DFT results

crystal & space group & theory & result \\
\hline
C16H19IO3S & P-1, No. 2 & r2SCAN+rVV10 & electron mass 24° off the a-axis 1.5 m₀; electron mass 16° off the [1−10] direction 3.1 m₀ \\
C9H7I2Mo & P-1, No. 2 & r2SCAN+rVV10 & elastic constant C45 -2.8 GPa; elastic constant C46 -1.5 GPa; elastic constant C56 3.2 GPa \\
Sc8CSe3S4 & R-3m & r2SCAN & ε″ (interband, 3 eV) 4.7; ε″ (interband, 5 eV) 9.0 \\
MgRu2Sb2 & I4/mmm, No. 139 & r2SCAN & average interband contribution to Im(ε) in the 800–2500 nm range 16 \\
AcScGeO5 & C2/c, No. 15 & r2SCAN & DOS effective mass m_d* of the conduction band 0.45 m₀; 300 K effective density of conduction-band states N_C 7.5e+18 cm^-3; energy separation between the two lowest conduction bands 0.91 eV; hole eff. mass 2.2 m₀; m_h* (DOS) 4.9 m₀; effective DOS N_v (T = 300 K) 2.7e+20 cm^-3 \\
Ac3NpP2N8 & P-3m1, No. 164 & r2SCAN & V_zz(P) -4.32 ×10²¹ V/m²; P quadrupolar asymmetry parameter η_Q 0.00 \\
pyrochlore Hg2Ru2O7 & - & r2SCAN & n(Hg 5d) per atom summed over filled states 9.8; mercury 5d band centre (filled states only, valence band top at zero) -5.51 eV; n(Ru 4d) per atom summed over filled states 5.6; ruthenium 4d band centre (filled states only, valence band top at zero) -4.38 eV; n(O 2p) per atom summed over filled states 4.9; oxygen 2p band centre (filled states only, valence band top at zero) -3.69 eV \\
Pb(N3)Br & Pnma, No. 62 & r2SCAN & elastic constant C44 20.1 GPa; elastic constant C55 23.8 GPa; elastic constant C66 23.4 GPa \\